Simulation summary

La3Au4Si2 (C2/m, No. 12) / r²SCAN / mean Bader atomic volume of lanthanum 21.7 Å^3 / mean Bader atomic volume of gold 26.5 Å^3 / mean Bader atomic volume of silicon 21.1 Å^3
Sc2CoNi3 (P63/mmc, No. 194) / r²SCAN / mean Bader atomic volume of scandium 10.7 Å^3 / mean Bader atomic volume of cobalt 14.8 Å^3 / mean Bader atomic volume of nickel 15.1 Å^3
MoRhPd (I4mm, No. 107) / r²SCAN / mean Bader atomic volume of molybdenum 13.2 Å^3 / mean Bader atomic volume of rhodium 15.2 Å^3 / mean Bader atomic volume of palladium 15.6 Å^3
K2MnCr2Te6 (C2/m, No. 12) / r2SCAN+rVV10 / mean Bader atomic volume of potassium 23.3 Å^3 / mean Bader atomic volume of manganese 12.5 Å^3 / mean Bader atomic volume of chromium 12.3 Å^3 / mean Bader atomic volume of tellurium 41.7 Å^3
LaIrZn3 (Cmcm) / r²SCAN / mean Bader atomic volume of lanthanum 21.5 Å^3 / mean Bader atomic volume of iridium 25.5 Å^3 / mean Bader atomic volume of zinc 16.0 Å^3
Hf2TiNi4Ge4 (Immm, No. 71) / r²SCAN / mean Bader atomic volume of hafnium 13.3 Å^3 / mean Bader atomic volume of titanium 11.3 Å^3 / mean Bader atomic volume of nickel 12.7 Å^3 / mean Bader atomic volume of germanium 17.4 Å^3
δ-gallium selenide (P63mc, No. 186) / r2SCAN+rVV10 / mean Bader atomic volume of gallium 17.2 Å^3 / mean Bader atomic volume of selenium 31.9 Å^3
CuRh5S8 (F-43m, No. 216) / r²SCAN / mean Bader atomic volume of copper 13.9 Å^3 / mean Bader atomic volume of rhodium 14.8 Å^3 / mean Bader atomic volume of sulfur 18.7 Å^3
LaPt5Sb (R-3, No. 148) / r²SCAN / mean Bader atomic volume of lanthanum 19.2 Å^3 / mean Bader atomic volume of platinum 19.0 Å^3 / mean Bader atomic volume of antimony 17.7 Å^3
Sc2MoRu3 (Cmmm) / r²SCAN / mean Bader atomic volume of scandium 9.7 Å^3 / mean Bader atomic volume of molybdenum 14.4 Å^3 / mean Bader atomic volume of ruthenium 20.2 Å^3
Zr2CoGe2 (C2/m, No. 12) / r²SCAN / mean Bader atomic volume of zirconium 15.3 Å^3 / mean Bader atomic volume of cobalt 14.0 Å^3 / mean Bader atomic volume of germanium 19.9 Å^3
Er2ZnS4 (Pnma) / r²SCAN / mean Bader atomic volume of erbium 14.9 Å^3 / mean Bader atomic volume of zinc 13.3 Å^3 / mean Bader atomic volume of sulfur 30.0 Å^3